Simulation summary

Task: estimate the r²SCAN result for N₂NiSe₂Zr₂ in #166.
Answer: bulk modulus K 136 GPa

Task: estimate the r2SCAN+U result for a (001) slab of O₄₈RuTi₂₃ in #8 (on: anion).
Answer: energy of adsorption Ead of H bound to an anion -0.63 eV